Calculated properties

Q: What does hybrid DFT (HSE06) give for tetragonal Mg₄Zn₃O₇ (I4/mmm, #139) (biaxially strained by -3% in the (001) plane)?
A: The theoretical band gap is 3.5 eV.